A surface Zn atom (bonded to H and 3 O; 0.1 Å above the adsorbate-free surface's top heavy atom) beside reacted Si2H6 (split into H4Si2 (on O and Zn) and 2 × H (on Zn)) on clean wurtzite ZnO(10-10) (coverage 0.75 per nm²) was studied in PBEsol ΔSCF on r²SCAN+rVV10 geometries (remark: its lab check passed, but had no case like this; other products may be lower), where its EB(Zn 2p3/2) − EB(substrate Zn 2p3/2) equals 0.85 eV.